| Formula | System | Functional | Remark | Result |
|---|---|---|---|---|
| wurtzite GaN | substitutional Ti impurity at the Ga site | r²SCAN | - | r$_{min}$(Ti–N), charge state q = +1 1.94 Å; off-center displacement of Ti (charge state +1) 0.03 Å; r$_{min}$(Ti–N), charge state q = 0 1.97 Å; off-center displacement of Ti (charge state 0) 0.07 Å |
| hydroxylated α-Al2O3(0001), with 15.3 bridging OH per nm² | ordered monolayer of the aminosilane C22H49NSi (O-H* + R-SiMe2(NMe2) → O-SiMe2R* + HNMe2, R = octadecyl), 2.56 molecules per nm², 2 per cell | optB88-vdW on rev-vdW-DF2 geometries | this kind of calculation missed its lab check; such changes were mostly too negative | WF shift vs. uncoated substrate (flat-band vacuum-level step) 0.36 eV |
| O-atom transfer Co(CO)3(g) + N2O(g) → CoO(CO)3(g) + N2(g) | - | r2SCAN-D4//ωB97X-D3(BJ) | the same calculation in ωB97M-V missed its lab check on activation energies; spin-contaminated | transition-state enthalpy at 298 K (relative to the separated reactants, doublet path, step 2 of 2) 66.1 kJ/mol |
| acid-hydrolytic rupture of the Si–N linkage of Si(OH)$_3$-NH$_2$ (a molecular model of silicon nitride) by H$_3$O⁺ in aqueous media | 1 further explicit water, etchant at 1 mol/L, associative path | r2SCAN-D4/SMD//B3LYP-D4 | this method missed its lab check; the change with temperature is unreliable; with so few waters the separated reactants lie too high, so the etchant seems too reactive; ωB97M-V's Si-N barriers are far below those from measured etch rates | log10 of the pseudo-first-order Eyring rate constant per bond in s⁻¹ at 80 °C and 1 mol/L etchant 7.6; log10 of the pseudo-first-order Eyring rate constant per bond in s⁻¹ at 160 °C and 1 mol/L etchant 8.7 |
| gas-phase reaction TaCl4(OH) → TaCl3(OH) + Cl | - | a collision-limit estimate on ωB97M-V//PBE0-D3(BJ) | not checked against measurements | log10 of the upper limit to the high-pressure-limit rate constant (s⁻¹) at 200 °C -22.6; log10 of the upper limit to the high-pressure-limit rate constant (s⁻¹) at 300 °C -15.6; log10 of the upper limit to the high-pressure-limit rate constant (s⁻¹) at 400 °C -10.7 |
| gaseous BiF5 | name: bismuth pentafluoride | ωB97M-V//ωB97X-D3(BJ) | not checked against measurements | vertical IE 15.02 eV; AIE 13.55 eV |
| 4H-SiC | Co interstitial defect, 4H polytype, charge 0, spin 1/2, about Cs symmetry, nucleus: Si with 4 C at 1.87 to 1.99 Å and 1 Co at 2.22 Å, 2.22 Å from the atom with the most spin, mean of 2 alike | HSE06 | this charge is never the stable one | local spin population from Voronoi analysis 0.005 electrons; p-projected spin magnetization within the atom's PAW sphere 0.008 electrons |
| (111) face of germanium capped with hydrogen atoms | reaction H(g) + H* → H2(g) (abstraction by a radical) at a surface Ge atom, surface cell area 1.25 nm² | r2SCAN+rVV10 | - | zero-point correction to ΔE$_{rxn}$, from the separated reactants to the separated products 0.07 eV |